Simulation summary

Calculations on the elementary step CpH* → (Cp)* + H* over Ir(211) with r2SCAN+rVV10//rev-vdW-DF2 (remark: the same calculation in rev-vdW-DF2 missed its lab check) yield an activation barrier from the adsorbed reactant of 0.69 eV and an energy of the transition state relative to the gas-phase reactant of -3.07 eV.